Computed values

## HfS2Se2Sn [#10], neutral Se vacancy, +0.5% biaxial (100) strain, 24-atom supercell, elemental reference states
PBE+D3(BJ) results
E_form: 1.19 eV

## AgAl2CuO4 [#187], neutral Ag vacancy, pure-element reservoirs, 32-atom supercell
GGA-PBE results
E_form: 0.70 eV

## O9Pb3Ti2Zr [#35], neutral Ti vacancy, pure-element reservoirs, 30-atom supercell
PET-OMAD-S (machine-learned potential) results
E_form: 11.79 eV

## CNZr2 [#166], neutral N vacancy, pure-element reservoirs, 28-atom supercell
GGA-PBE results
remark: doubtful: it includes the strain energy of another functional's geometry
E_form: 2.86 eV

## InN2Sc [#10], neutral Sc vacancy (site 2 of 2), pure-element reservoirs, 24-atom supercell
DFT-LDA results
remark: doubtful: it includes the strain energy of another functional's geometry
E_form: 9.51 eV

## Ga4In2P3Sb3 [#25], neutral interstitial O, pure-element reservoirs, 24-atom supercell
GGA-PBE results
remark: doubtful: it includes the strain energy of another functional's geometry
E_form: -1.61 eV

## PdNiSi4 [R-3m], neutral Si-on-Pd antisite, 24-atom cell, from the pure elements
GGA-PBEsol results
E_form: 1.91 eV

## AsNi2P [#12], neutral As vacancy, pure-element reservoirs, 32-atom supercell
WC results
remark: doubtful: it includes the strain energy of another functional's geometry
E_form: 1.13 eV

## CaO6Zn5 [#156], neutral Zn vacancy (site 4 of 5), pure-element reservoirs, 36-atom supercell
GGA-PBEsol results
E_form: 5.44 eV

## Si4Ge3C [P-43m], neutral Si-on-C antisite, 32-atom cell, from the pure elements
GGA-PBE results
E_form: -1.74 eV

## GeN4Si2 [#122], neutral N vacancy, pure-element reservoirs, 28-atom supercell
GGA-PBEsol results
remark: doubtful: it includes the strain energy of another functional's geometry
E_form: 4.28 eV

## GaInSSe [#156], neutral Se antisite on the S site (site 4 of 4), pure-element reservoirs, 48-atom supercell
PBE+D3(BJ) results
E_form: 0.19 eV